Calculated properties

We ran r²SCAN+rVV10 on AgRbCsAs (P2_1/m) and found that its effective mass of electrons is 0.40 m0.

We ran DFT-r2SCAN on alpha-VNaO3 and found that its effective mass of electrons is 15.00 m0.

When HfSr2S4 (P2_1/m) is calculated with r²SCAN+rVV10, the effective mass of electrons is 0.68 m0.

We ran DFT-r2SCAN on Re2ThK2N6 (C2/m) and found that its effective mass of electrons is 0.81 m0.

We ran DFT-r2SCAN on Na4CeHo3S8 (R-3m) and found that its effective mass of electrons is 0.68 m0.

When CoC4O4·4H2O (C2/c) is calculated with r²SCAN+U+rVV10, the effective mass of electrons is 3.90 m0.

We ran DFT-r2SCAN on elpasolite YKCs2F6 and found that its effective mass of electrons is 0.49 m0.

When FrGeH3 (Pmn2_1) is calculated with r²SCAN+rVV10, the effective mass of electrons is 0.65 m0.

We ran r²SCAN+rVV10 on SnPmCsS3 (P2_1/m) and found that its effective mass of electrons is 0.53 m0.

We ran DFT-r2SCAN on Ag3LaP2S8 (C2/c) and found that its effective mass of electrons is 1.20 m0.

When TiPbTlBr6 (P1) is calculated with r²SCAN+U+rVV10, the effective mass of electrons is 7.40 m0.

We ran DFT-r2SCAN on Sr2BaF6 (I4/mmm) and found that its effective mass of electrons is 0.61 m0.

When TiLi2Cs2Te4 (C222) is calculated with r²SCAN+rVV10, the effective mass of electrons is 2.00 m0.

We ran r²SCAN+rVV10 on PbCdCl4 (C2/m) and found that its effective mass of electrons is 0.70 m0.

We ran DFT-r2SCAN on KAlCr2O8 (P-3m1) and found that its effective mass of electrons is 6.00 m0.

When Cs2OHBr (P2_1/m) is calculated with r²SCAN+rVV10, the effective mass of electrons is 0.39 m0.